Relaxed structures from a DFT study of the ligand transfer F* + BCl3 → Cl* + BFCl2, which hands Cl to a top Al atom (originally bonded to 3 N and 3 F) on AlN(0001), with three F for every four top Al atoms

They can include metastable forms and reference structures, such as a clean host or a free molecule. Learned potentials proposed many of the starting structures, and made any amorphous part.

A slab (Al64BCl3F12H12N64), relaxed in r2SCAN+rVV10 with the first 76 atoms held:
156
Lattice="12.415 0 0 -6.2075 10.7517 0 0 0 27.5" pbc="T T F"
H 1.543 0.901 6
H 4.665 0.901 6
H 7.751 0.901 6
H 10.872 0.901 6
H 0 3.574 6
H 6.208 3.574 6
H -1.561 6.277 6
H 1.561 6.277 6
H 4.647 6.277 6
H 7.768 6.277 6
H -3.103 8.949 6
H 3.104 8.949 6
N 1.554 0.895 7.023
N 4.654 0.895 7.023
N 7.761 0.895 7.023
N 10.862 0.895 7.023
N 0 3.586 7.022
N 3.104 3.584 7.022
N 6.208 3.586 7.022
N 9.311 3.584 7.022
N -1.55 6.271 7.023
N 1.55 6.271 7.023
N 4.658 6.271 7.023
N 7.758 6.271 7.023
N -3.104 8.962 7.022
N 0 8.96 7.022
N 3.104 8.962 7.022
N 6.208 8.96 7.022
Al 0 1.792 7.617
Al 6.208 1.792 7.617
Al 3.104 1.865 7.586
Al 9.311 1.865 7.586
Al -1.615 4.443 7.586
Al 1.616 4.443 7.586
Al 4.592 4.443 7.586
Al 7.823 4.443 7.586
Al -3.104 7.168 7.617
Al 0 7.241 7.586
Al 3.104 7.168 7.617
Al 6.208 7.241 7.586
Al -4.719 9.819 7.586
Al -1.488 9.819 7.586
Al 1.488 9.819 7.586
Al 4.719 9.819 7.586
N 0 1.792 9.481
N 3.104 1.792 9.481
N 6.207 1.792 9.481
N 9.311 1.792 9.481
N -1.552 4.48 9.481
N 1.552 4.48 9.481
N 4.656 4.48 9.481
N 7.759 4.48 9.481
N -3.104 7.168 9.481
N 0 7.168 9.481
N 3.104 7.168 9.481
N 6.207 7.168 9.481
N -4.656 9.856 9.481
N -1.552 9.856 9.481
N 1.552 9.856 9.481
N 4.656 9.856 9.481
Al 1.552 0.896 10.069
Al 4.656 0.896 10.069
Al 7.759 0.896 10.069
Al 10.863 0.896 10.069
Al 0 3.584 10.069
Al 3.104 3.584 10.069
Al 6.207 3.584 10.069
Al 9.311 3.584 10.069
Al -1.552 6.272 10.069
Al 1.552 6.272 10.069
Al 4.656 6.272 10.069
Al 7.759 6.272 10.069
Al -3.104 8.96 10.069
Al 0 8.96 10.069
Al 3.104 8.96 10.069
Al 6.208 8.96 10.069
N 1.549 0.929 11.938
N 1.542 6.287 11.933
N 4.68 6.262 11.919
N 7.789 6.257 11.941
N 6.189 8.952 11.938
N 4.637 0.9 11.965
N 7.755 0.882 11.951
N 10.871 0.873 11.965
N 0.002 3.587 11.951
N 3.112 3.615 11.965
N 6.219 3.572 11.962
N 9.325 3.567 11.957
N -1.545 6.277 11.96
N -3.12 8.96 11.952
N -0.03 8.967 11.981
N 3.098 8.962 11.95
Al 7.781 4.467 12.538
Al 3.12 7.154 12.495
Al 6.228 7.159 12.52
Al -4.688 9.881 12.519
Al -0.007 1.798 12.587
Al 3.092 1.825 12.589
Al 6.203 1.764 12.564
Al 9.316 1.762 12.566
Al -1.541 4.484 12.566
Al 1.543 4.51 12.569
Al 4.675 4.497 12.566
Al -3.09 7.175 12.566
Al 0.006 7.175 12.611
Al 1.537 9.839 12.593
Al 4.651 9.83 12.624
Al -1.59 9.864 12.624
N 3.173 7.109 14.309
N -4.756 9.923 14.348
N 6.205 1.762 14.436
N 9.314 1.757 14.449
N 1.533 4.56 14.447
N 6.283 7.105 14.369
N -0.027 1.817 14.461
N 3.073 1.902 14.484
N 7.799 4.449 14.453
N -1.559 4.484 14.453
N 4.736 4.516 14.482
N -3.098 7.173 14.458
N 0.016 7.165 14.515
N 1.524 9.82 14.48
N -1.682 9.875 14.541
N 4.633 9.779 14.551
Al 6.24 3.534 14.933
Al 1.523 0.926 15.048
Al 9.352 3.536 14.969
Al 3.101 3.718 15.031
Al 7.79 6.251 14.975
Al -3.308 8.964 15.024
Al 4.604 0.947 15.127
Al 7.755 0.852 15.076
Al 10.871 0.856 15.098
Al 0.01 3.609 15.066
Al -1.541 6.276 15.097
Al 1.65 6.38 15.108
Al 4.688 6.374 15.069
Al 3.033 8.818 15.071
Al 6.237 8.845 15.125
Al -0.064 8.965 15.169
F 4.906 7.742 16.32
F 2.046 7.878 16.325
F -4.663 8.492 16.303
F 1.65 0.671 16.686
F 7.744 0.873 16.734
F 4.637 1.349 16.739
F 0.06 3.696 16.725
F -1.75 6.25 16.746
F 10.855 0.833 16.758
F 6.503 3.497 16.764
F -0.371 9.012 16.797
Cl 3.144 5.094 16.901
Cl 9.212 3.469 17.282
Cl 7.414 5.97 17.284
B 7.474 4.092 17.675
F 7.153 3.875 18.925

A slab (Al64ClF11H12N64), relaxed in r2SCAN+rVV10 with the first 76 atoms held:
152
Lattice="12.415 0 0 -6.2075 10.7517 0 0 0 27.5" pbc="T T F"
H 1.543 0.901 6
H 4.665 0.901 6
H 7.751 0.901 6
H 10.872 0.901 6
H 0 3.574 6
H 6.208 3.574 6
H -1.561 6.277 6
H 1.561 6.277 6
H 4.647 6.277 6
H 7.768 6.277 6
H -3.103 8.949 6
H 3.104 8.949 6
N 1.554 0.895 7.023
N 4.654 0.895 7.023
N 7.761 0.895 7.023
N 10.862 0.895 7.023
N 0 3.586 7.022
N 3.104 3.584 7.022
N 6.208 3.586 7.022
N 9.311 3.584 7.022
N -1.55 6.271 7.023
N 1.55 6.271 7.023
N 4.658 6.271 7.023
N 7.758 6.271 7.023
N -3.104 8.962 7.022
N 0 8.96 7.022
N 3.104 8.962 7.022
N 6.208 8.96 7.022
Al 0 1.792 7.617
Al 6.208 1.792 7.617
Al 3.104 1.865 7.586
Al 9.311 1.865 7.586
Al -1.615 4.443 7.586
Al 1.616 4.443 7.586
Al 4.592 4.443 7.586
Al 7.823 4.443 7.586
Al -3.104 7.168 7.617
Al 0 7.241 7.586
Al 3.104 7.168 7.617
Al 6.208 7.241 7.586
Al -4.719 9.819 7.586
Al -1.488 9.819 7.586
Al 1.488 9.819 7.586
Al 4.719 9.819 7.586
N 0 1.792 9.481
N 3.104 1.792 9.481
N 6.207 1.792 9.481
N 9.311 1.792 9.481
N -1.552 4.48 9.481
N 1.552 4.48 9.481
N 4.656 4.48 9.481
N 7.759 4.48 9.481
N -3.104 7.168 9.481
N 0 7.168 9.481
N 3.104 7.168 9.481
N 6.207 7.168 9.481
N -4.656 9.856 9.481
N -1.552 9.856 9.481
N 1.552 9.856 9.481
N 4.656 9.856 9.481
Al 1.552 0.896 10.069
Al 4.656 0.896 10.069
Al 7.759 0.896 10.069
Al 10.863 0.896 10.069
Al 0 3.584 10.069
Al 3.104 3.584 10.069
Al 6.207 3.584 10.069
Al 9.311 3.584 10.069
Al -1.552 6.272 10.069
Al 1.552 6.272 10.069
Al 4.656 6.272 10.069
Al 7.759 6.272 10.069
Al -3.104 8.96 10.069
Al 0 8.96 10.069
Al 3.104 8.96 10.069
Al 6.208 8.96 10.069
N 1.555 0.925 11.946
N -0.021 3.573 11.939
N 6.199 3.575 11.949
N 9.316 3.578 11.95
N -1.55 6.273 11.945
N 1.543 6.266 11.92
N 4.653 6.277 11.927
N 3.117 8.964 11.934
N 4.655 0.879 11.999
N 7.753 0.914 11.951
N 10.863 0.882 11.967
N 3.111 3.585 11.951
N 7.759 6.272 11.961
N -3.086 8.966 11.96
N -0.002 8.96 11.977
N 6.207 8.958 11.953
Al 1.533 4.469 12.509
Al 7.76 4.451 12.537
Al -3.087 7.174 12.535
Al 3.091 7.169 12.507
Al 6.185 7.169 12.542
Al -4.654 9.881 12.522
Al -0.011 1.791 12.594
Al 3.108 1.804 12.606
Al 6.205 1.793 12.617
Al 9.315 1.789 12.599
Al -1.557 4.482 12.581
Al 4.659 4.497 12.56
Al 0.008 7.157 12.563
Al 4.656 9.846 12.619
Al 1.574 9.87 12.551
Al -1.54 9.841 12.661
N 3.059 7.142 14.332
N 1.512 4.466 14.359
N 4.655 4.549 14.434
N 7.76 4.471 14.416
N 6.195 7.131 14.447
N -3.111 7.157 14.417
N -4.652 9.915 14.361
N 1.619 9.882 14.398
N -0.018 1.799 14.473
N 6.204 1.821 14.507
N 9.321 1.802 14.484
N 3.111 1.857 14.522
N -1.563 4.512 14.461
N 0.033 7.117 14.451
N 4.684 9.796 14.532
N -1.535 9.774 14.657
Al 7.759 6.252 14.795
Al 3.088 3.694 14.973
Al 1.599 6.224 14.988
Al 1.541 0.922 15.076
Al 7.773 0.895 15.09
Al 10.861 0.872 15.12
Al -0.021 3.593 15.054
Al 6.192 3.635 15.086
Al 9.318 3.595 15.092
Al -1.547 6.294 15.08
Al 4.566 6.365 15.105
Al 3.096 8.84 15.134
Al -3.241 8.913 15.074
Al 0.189 8.883 15.074
Al 6.308 8.916 15.067
Al 4.665 0.911 15.182
F 4.451 7.814 16.313
F 1.561 8.284 16.295
F -4.658 8.378 16.284
F 1.572 0.618 16.708
F 7.677 0.604 16.722
F 0.151 3.792 16.694
F 9.229 3.834 16.727
F 6.117 4.093 16.691
F -1.586 6.84 16.668
F 10.843 0.716 16.769
F 4.604 0.981 16.832
Cl 2.916 5.251 16.817
